Calculations on the band of the antisymmetric deformation of CH3 bonded to Si (2 modes per cell) at the reacting site after the step SiH3CH3(g) → SiH2CH3* + H* (at an adatom and the nearest rest atom (bare Si and bare Si)) on clean Si(111)-2×2 with adatoms (1.5 nm² cell) with DFT-PBEsol (remark: not checked against measurements; the product may have lower forms) yield a per-cell infrared absorption intensity for light polarized normal to the surface of 0.0 km/mol.
With rev-vdW-DF2, we obtain for the band of the O-H stretch of OH bonded to Hf (the highest in wavenumber of 3 such; one mode per cell) at the reacting site before the step Hf-O-H* + SiH3(NiPr2) → Hf-O-SiH3* + HNiPr2 (earlier: HfCl4 binds at O-H and loses Cl as HCl, then H2O replaces the grafted group's Cl with OH, releasing HCl (three times)) on α-cristobalite SiO₂(101) slab bearing 4.9 single silanols (≡Si-OH) per square nanometer of surface (cell area 1.6 nm²) (remark: not checked against measurements) a per-cell infrared absorption intensity for light polarized normal to the surface of 100 km/mol.